Computed values

[r2SCAN meta-GGA] V5B6 (I4_1/amd, tetragonal), dilute limit of Cu doping: heat of solution of Cu = 1.96 eV, heat of solution of Cu at saturation = 1.96 eV, change of volume by one atom of Cu = 0.1 Å³, excess of the heat at saturation over that from the element = 0.00 eV
[r2SCAN meta-GGA] Sc6Mg6ReAu11Sn12 (Pm): density = 8.61 g/cm³, energy above competing phases = 79 meV/atom, cohesive energy = 3.85 eV/atom, states at Fermi level = 0.41 per eV per atom
[HSE06 hybrid DFT] TlLaO3 (P6_3cm, hexagonal): calculated least direct gap = 2.47 eV
[r2SCAN meta-GGA] YAgO2 (R-3m, rhombohedral): volume = 14.2 Å³/atom